HfWO5 in Pm, monoclinic; PET-MAD-S 1.6 (machine-learned potential); V/N 13 Å³ per atom
Na5HCl2F2 in C2/m, monoclinic; r²SCAN; V/N 16 Å³ per atom